Calculated properties

amorphous GeSe2, one H2O molecule by transition-state theory on r2SCAN+rVV10 (remark: not checked against measurements; a learned potential made the glass; uncertain by an order of magnitude or more; a real film may be far more permeable; in some cells a lower path may be missing, or the top is approximate, as no saddle converged, or one of the path's saddles is unconfirmed, so the barrier may be too low) => 5-cell median of log₁₀ permeability at 200 °C in the dilute limit, with permeability in mol·m/(m²·s·Pa) -15.8, 5-cell median of log₁₀ permeability at 400 °C in the dilute limit, with permeability in mol·m/(m²·s·Pa) -15.5